DFT results

Crystal & Symmetry & expt. & Functional & Energy of formation [eV per atom] \\
\hline
AlB2-type B$_{2}$Ti & No. 191 & formation enthalpy = -304.2 kJ/mol (298 K, nitrogen equilibrium measurements) & hybrid DFT (HSE06) & -1.15 \\
malayaite (CaO$_{5}$SiSn) & - & - & DFT (r2SCAN) & -2.75 \\